Computed values

Q: What does r²SCAN+U give for RbK2UCl6 [R3]?
A: The EFG tensor eigenvalue V_zz for Rb is 1.37 ×10²¹ V/m², the (V_xx − V_yy)/V_zz at the Rb site is 0.00, the abs(C_Q) for Rb is 4.42 MHz and the highest nuclear quadrupole resonance frequency of rubidium is 2.21 MHz.